Relaxed structures from a DFT study of (benzene)(1,3-cyclohexadiene)ruthenium adsorbed on β-Si3N4(0001) with 6.0 F and 6.0 NH per nm²

They can include metastable forms and reference structures, such as a clean host or a free molecule. Learned potentials proposed many of the starting structures, and made any amorphous part.

A slab (C12F9H41N60RuSi45), relaxed in r2SCAN+rVV10 with the first 60 atoms held:
168
Lattice="13.1581 0 0 -6.5791 11.3953 0 0 0 29" pbc="T T F"
H 10.907 0.976 5
H 6.859 1.361 5
H 1.971 1.461 5
H 4.328 4.775 5
H 0.28 5.159 5
H 8.55 5.26 5
H -2.251 8.573 5
H 6.859 8.957 5
H 1.971 9.058 5
H 4.546 1.866 5.36
H -0.657 2.727 5.36
H 9.268 3.005 5.359
H -2.033 5.664 5.36
H 5.922 6.525 5.36
H 2.689 6.803 5.359
H 4.546 9.463 5.36
H -0.657 10.323 5.36
H -3.89 10.602 5.359
N 8.772 0 6.197
Si 10.487 0.212 6.197
Si 7.731 1.379 6.197
Si 1.52 2.207 6.197
N -0.203 2.392 6.197
N 4.609 2.426 6.197
N 8.752 2.779 6.197
N 2.193 3.798 6.197
Si 3.908 4.011 6.197
Si 1.152 5.177 6.197
Si 8.099 6.006 6.197
N -1.97 6.225 6.197
N 6.376 6.191 6.197
N 2.173 6.577 6.197
N -4.386 7.597 6.197
Si -2.672 7.809 6.197
Si 7.731 8.975 6.197
Si 1.52 9.804 6.197
N -0.203 9.989 6.197
N 4.609 10.023 6.197
N -4.406 10.375 6.197
N 4.386 0 7.649
N 10.985 1.02 7.649
N 1.97 1.372 7.649
N 6.782 1.406 7.649
Si 5.059 1.591 7.649
Si -1.152 2.42 7.649
Si 9.251 3.586 7.649
N -2.193 3.799 7.649
N 4.406 4.818 7.649
N 0.203 5.205 7.649
N 8.549 5.171 7.649
Si -1.52 5.389 7.649
Si 5.427 6.218 7.649
Si 2.672 7.384 7.649
N 4.386 7.597 7.649
N -2.173 8.617 7.649
N 1.97 8.969 7.649
N 6.782 9.003 7.649
Si 5.059 9.188 7.649
Si -1.152 10.017 7.649
Si -3.908 11.183 7.649
N 8.772 0 9.104
Si 10.489 0.201 9.093
Si 7.74 1.385 9.091
Si 1.509 2.212 9.092
N -0.22 2.386 9.105
N 4.621 2.417 9.103
N 8.755 2.795 9.105
N 2.192 3.799 9.103
Si 3.908 4.001 9.089
Si 1.159 5.185 9.093
Si 8.089 6.01 9.092
N -1.959 6.214 9.104
N 6.361 6.185 9.106
N 2.176 6.593 9.105
N -4.386 7.598 9.104
Si -2.67 7.799 9.092
Si 7.739 8.983 9.092
Si 1.51 9.807 9.093
N -0.218 9.984 9.104
N 4.621 10.012 9.105
N -4.402 10.391 9.104
N 10.949 1.025 10.538
N 1.996 1.4 10.535
N 6.794 1.374 10.535
N 4.368 4.828 10.53
N 0.212 5.17 10.537
N 8.577 5.199 10.535
N -2.209 8.628 10.535
N 1.995 8.994 10.537
N 6.793 8.97 10.536
Si 5.079 1.592 10.569
Si -1.164 2.404 10.572
Si 9.242 3.602 10.573
Si -1.505 5.387 10.572
Si 5.419 6.203 10.575
Si 2.666 7.399 10.573
Si 5.076 9.184 10.573
Si -1.161 10.005 10.57
Si -3.91 11.201 10.567
N 4.389 0.004 10.67
N 10.963 3.797 10.678
N 4.388 7.595 10.674
N -0.143 2.346 11.947
N 4.614 2.505 11.943
N 8.679 2.746 11.95
N -1.968 6.301 11.944
N 2.107 6.543 11.948
N -0.142 9.951 11.944
N 4.608 10.09 11.949
N -4.462 10.345 11.941
Si 10.465 0.224 11.983
Si 7.726 1.345 11.98
Si 1.544 2.216 11.98
Si 3.876 4.03 11.97
Si 1.145 5.152 11.983
Si 8.128 6.022 11.978
N 6.44 6.139 11.953
Si -2.694 7.831 11.981
Si 7.729 8.957 11.979
Si 1.545 9.812 11.982
N 2.187 3.797 12.13
N -4.388 7.602 12.134
N 2.193 11.393 12.133
H 4.629 1.974 12.805
H -0.609 2.581 12.815
H 9.151 3.002 12.808
H -1.935 5.781 12.812
H 5.978 6.361 12.829
H 2.545 6.83 12.817
H 4.611 9.554 12.811
H -0.607 10.192 12.81
H -4.029 10.632 12.81
F 6.758 1.312 13.247
F 4.332 4.882 13.233
F 8.644 5.204 13.249
F 10.92 1.074 13.254
F 2.051 1.403 13.256
F 0.186 5.125 13.257
F -2.234 8.669 13.256
F 2.037 8.994 13.257
F 6.776 8.961 13.251
H 4.537 7.363 13.89
H 6.552 3.928 14.148
H 2.847 6.187 14.947
C 4.484 7.619 14.955
H 4.388 8.713 14.999
H 4.437 3.006 15.112
H 6.683 7.415 15.126
C 6.448 3.811 15.219
C 3.275 6.945 15.611
H 8.371 4.711 15.663
C 5.762 7.197 15.662
C 5.258 3.29 15.758
H 2.477 7.675 15.807
C 7.486 4.252 16.084
Ru 5.619 5.287 16.667
C 3.697 6.257 16.893
C 5.822 7.352 17.088
C 5.107 3.204 17.172
H 2.908 5.686 17.38
C 7.344 4.137 17.489
H 4.171 2.856 17.59
H 6.681 7.733 17.627
C 4.67 6.849 17.761
C 6.159 3.59 18.034
H 8.134 4.484 18.142
H 4.613 6.813 18.843
H 6.031 3.523 19.107
